HSE06 gives the (11-20) Al2N4ScY surface (R3m) (4.7 Å thick film) an E_surf of 2.37 J/m2.
HSE06 gives the (110) surface of AgAl8 (I4/mmm) (12.1 Å film) (remark: doubtful: it includes the strain energy of another functional's geometry) an E_surf of 1.01 J/m2.